First-principles data

Compound & Case & Method & Remark & Fraction of sites with stable charge state 0 [%] & Fraction of sites with stable charge state +2 [%] \\
\hline
O-site vacancy in 1:1 Ga:Sn amorphous oxide (cation atomic ratio) & 12 sampled sites that can trap electrons, Fermi level at the conduction band minimum & HISS & a learned potential made the glass; not checked against measurements & 67 & 33 \\